Simulation summary

Within LDA, ordered SnS1.5Se0.5 (space group Pm) (remark: doubtful) is found to have an electron effective mass of 0.31 m_0.
PbSe (space group P63/mmc) was studied in LDA, where its electron effective mass equals 0.19 m_0. In the lab, PbSe (Fm-3m) shows an electron mass of 0.3 m_e (average weighted mass).
BiSbTe3 (space group Cm) was studied in r2SCAN+D3(BJ), where its electron effective mass equals 0.12 m_0.
InAlO3 (space group R32) was studied in optB88-vdW, where its electron effective mass equals 0.25 m_0.